A neutral silicon monovacancy (next to 1 Co and 5 Pt) in CoPt3Si4 (Pm, no. 6) (32-atom cell) was studied in r2SCAN+rVV10, where its average DOS within approximately ±0.4 eV of the Fermi level equals 0.259 states/eV per atom. Within DFT-PBE, ZrTaN2 (P-6m2, no. 187) is found to have an average DOS within approximately ±0.4 eV of the Fermi level of 0.368 states/eV per atom, a GH of 163.7 GPa, a Young's modulus (Voigt–Reuss–Hill average) of 412.4 GPa, a second-order elastic constant C11 of 534.9 GPa, a second-order elastic constant C12 of 172.0 GPa and a second-order elastic constant C13 of 150.0 GPa. Within DFT-PBEsol, substitutional antimony on the tin site in SnGe3 (P3m1, no. 156) (25% Sb) (remark: doubtful) is found to have an average DOS within approximately ±0.4 eV of the Fermi level of 0.231 states/eV per atom. LaRu2Al2B (P4/mmm, no. 123) was studied in DFT-PBE, where its average DOS within approximately ±0.4 eV of the Fermi level equals 0.408 states/eV per atom. TaW2MoN4 (P3m1, no. 156) was studied in revPBE, where its average DOS within approximately ±0.4 eV of the Fermi level equals 0.353 states/eV per atom. Substitutional boron on the carbon site (site 5 of 5) in Ge3Si5C5Sn3 (Pm, no. 6) (20% B) was studied in rev-vdW-DF2, where its average DOS within approximately ±0.4 eV of the Fermi level equals 0.118 states/eV per atom. WMo2 (P-3m1, no. 164) was studied in DFT-r2SCAN, where its average DOS within approximately ±0.4 eV of the Fermi level equals 0.527 states/eV per atom. Within revTPSS, Pb substituting for Sn (site 1 of 2) in Ag5CuSn2 (Pm) (25% Pb) is found to have an average DOS within approximately ±0.4 eV of the Fermi level of 0.264 states/eV per atom. Within DFT-r2SCAN, ZrHfBr4Cl2 (C2/m, no. 12) is found to have an average DOS within approximately ±0.4 eV of the Fermi level of 0.247 states/eV per atom. Within vdW-DF-cx, a neutral hafnium antisite on the rhenium site in HfReSi (P31m, no. 157) (27-atom cell) is found to have an average DOS within approximately ±0.4 eV of the Fermi level of 0.370 states/eV per atom. A neutral hafnium monovacancy (4-fold site) in Hf3Ge2 (P4/mbm, no. 127) (30-atom cell) was studied in DFT-r2SCAN, where its average DOS within approximately ±0.4 eV of the Fermi level equals 0.541 states/eV per atom. Within DFT-r2SCAN, a neutral tantalum monovacancy (next to 4 C and 2 N) in TaNbCN (Pmm2, no. 25) (32-atom cell) is found to have an average DOS within approximately ±0.4 eV of the Fermi level of 0.446 states/eV per atom. A neutral Au vacancy (site 3 of 3) in Y3Au4 (R-3) (28-atom cell) was studied in DFT-PBEsol, where its average DOS within approximately ±0.4 eV of the Fermi level equals 0.659 states/eV per atom. Substitutional arsenic on the tin site (3-fold site) in PtSiCSn (R3m, no. 160) (25% As) was studied in DFT (LDA), where its average DOS within approximately ±0.4 eV of the Fermi level equals 0.246 states/eV per atom. CrC (Fm-3m) was studied in DFT-r2SCAN, where its average DOS within approximately ±0.4 eV of the Fermi level equals 0.426 states/eV per atom, its spin polarization near EF equals 65.69 % and its maximum spin magnetic moment on a single atom equals 2.185 μB. W3SiC4 (P-43m, no. 215) was studied in DFT-PBE, where its average DOS within approximately ±0.4 eV of the Fermi level equals 0.519 states/eV per atom, its highest Γ-point phonon frequency of the simulation cell equals 725.4 cm-1 and its SiC–WC mixing energy (F-43m endmembers as reference) equals 155.4 meV per atom. Within DFT-r2SCAN, titanium monosilicide (Cmmm, no. 65) (under +1.2% of biaxial strain in the (100) plane) is found to have an average DOS within approximately ±0.4 eV of the Fermi level of 0.559 states/eV per atom. Within PBE+D3(BJ), neutral interstitial fluorine in TaSnSe4 (P-3m1, no. 164) (24-atom cell) is found to have an average DOS within approximately ±0.4 eV of the Fermi level of 0.286 states/eV per atom. Substitutional manganese on the cobalt site in CoAl3 (P4/mmm, no. 123) (1 in 8) was studied in r2SCAN+rVV10, where its average DOS within approximately ±0.4 eV of the Fermi level equals 0.431 states/eV per atom, its spin polarization near EF equals -4.64 %, its total spin magnetic moment of the cell equals 2.219 μB and its maximum spin magnetic moment on a single atom equals 2.826 μB. Co2NiSi6 (P-3m1, no. 164) was studied in DFT (LDA), where its average DOS within approximately ±0.4 eV of the Fermi level equals 0.235 states/eV per atom. Within DFT-r2SCAN, Cl substituting for S (next to 1 Ta and 2 W) in a sheet of TaWS4 (12.5% Cl) is found to have an average DOS within approximately ±0.4 eV of the Fermi level of 0.240 states/eV per atom. A neutral aluminum monovacancy (next to 8 Al and 4 Ta) in TiTaAl6 (P4/mmm, no. 123) (32-atom cell) was studied in DFT-PBEsol, where its average DOS within approximately ±0.4 eV of the Fermi level equals 0.438 states/eV per atom. Within DFT-PBE, WMoAl10 (P312, no. 149) is found to have an average DOS within approximately ±0.4 eV of the Fermi level of 0.194 states/eV per atom. Substitutional cadmium on the silver site (next to 9 Ag and 3 Sn) in Ag2AuSn (P3m1, no. 156) (5.56% Cd) was studied in DFT-PBEsol, where its average DOS within approximately ±0.4 eV of the Fermi level equals 0.352 states/eV per atom. Substitutional bismuth on the lead site in Au2PbP2 (Cmcm, no. 63) (1 in 6) was studied in DFT-PBEsol, where its average DOS within approximately ±0.4 eV of the Fermi level equals 0.303 states/eV per atom. W (Im-3m) was studied in DFT-PBE, where its average DOS within approximately ±0.4 eV of the Fermi level equals 0.478 states/eV per atom, its GH equals 148.5 GPa, its Young's modulus (Voigt–Reuss–Hill average) equals 383.2 GPa, its second-order elastic constant C11 equals 512.4 GPa, its second-order elastic constant C12 equals 200.1 GPa and its second-order elastic constant C44 equals 143.6 GPa. As measured, it has a shear modulus of 161 GPa (bcc), a Young's modulus of 400 GPa (bulk), a C11 of 522.39 GPa (cubic, single crystal, 297 K), a C12 of 205 GPa (single crystal, 293 K) and a C44 of 151 GPa (bcc, single crystal, 298 K). Within DFT-PBEsol, C substituting for B in orthorhombic OsB2 (Pmmn) (12.5% C) is found to have an average DOS within approximately ±0.4 eV of the Fermi level of 0.259 states/eV per atom. Within DFT-PBEsol, substitutional iron on the manganese site (site 1 of 2) in Mn2CoNiP2 (P2_1/m, no. 11) (25% Fe) is found to have an average DOS within approximately ±0.4 eV of the Fermi level of 0.648 states/eV per atom, a spin polarization near EF of -44.25 %, a total spin magnetic moment of the cell of 8.907 μB and a maximum spin magnetic moment on a single atom of 2.296 μB. Within PBEsol+D3, Si6C5Ge (Pmm2) is found to have an average DOS within approximately ±0.4 eV of the Fermi level of 0.082 states/eV per atom. Ni2HgPb (P-6m2, no. 187) was studied in DFT-PBE, where its average DOS within approximately ±0.4 eV of the Fermi level equals 0.584 states/eV per atom. Within PBE+D3(BJ), In3AsSb2 (P-3m1, no. 164) is found to have an average DOS within approximately ±0.4 eV of the Fermi level of 0.481 states/eV per atom. Within PBE+rVV10L, HfTaSe2Te2 (Pm, no. 6) is found to have an average DOS within approximately ±0.4 eV of the Fermi level of 0.448 states/eV per atom.